DFT results

## h-BN, B_N–B_N complex, at the measured lattice, charge -1, spin 1/2, about Cs symmetry, nucleus: B with 4 B at 1.56 to 1.82 Å, part of the defect and with the most spin, mean of 2 alike
DD-PBE0 on HSE06 geometries results
isotropic ¹¹B hyperfine coupling a: -5.54 MHz
axial ¹¹B hyperfine coupling b (A∥ = a + 2b): 12.9 MHz
quadrupole coupling eQVzz/h of ¹¹B: -2.63 MHz
net spin on the atom (in its Voronoi cell): 0.191 electrons

## AlN, Zr_Al–B_Al complex, charge -1, spin 1, about Cs symmetry, nucleus: B with 3 N at 1.45 to 1.54 Å, part of the defect, 2.98 Å from the atom with the most spin
DD-PBE0 on HSE06 geometries results
remark: sensitive to the k-mesh
isotropic ¹¹B hyperfine coupling a: 22.3 MHz
axial ¹¹B hyperfine coupling b (A∥ = a + 2b): 1.54 MHz
quadrupole coupling eQVzz/h of ¹¹B: 3.56 MHz
net spin on the atom (in its Voronoi cell): 0.022 electrons

## zinc-blende CSi, B_Si–B_C complex, 3C polytype, charge +1, spin 1/2, about Cs symmetry, nucleus: B with 3 Si at 1.93 to 1.99 Å, part of the defect and with the most spin
HSE06 results
remark: probably depends on the cell's size; in a test radical the isotropic part was over 25% off the all-electron value
isotropic ¹¹B hyperfine coupling a: 0.86 MHz
axial ¹¹B hyperfine coupling b (A∥ = a + 2b): 21.8 MHz

## MgO [Fm-3m], B on Mg's site next to N on O's site, charge +1, spin 1/2, about Cs symmetry, nucleus: B with 2 O at 1.41 Å, 1 N at 1.44 Å and 3 Mg at 2.43 to 2.47 Å, part of the defect, 1.44 Å from the atom with the most spin
DD-PBE0 on HSE06 geometries results
remark: this charge is never the stable one
isotropic ¹¹B hyperfine coupling a: -31.4 MHz
axial ¹¹B hyperfine coupling b (A∥ = a + 2b): 4.09 MHz
quadrupole coupling eQVzz/h of ¹¹B: 3.54 MHz
net spin on the atom (in its Voronoi cell): -0.010 electrons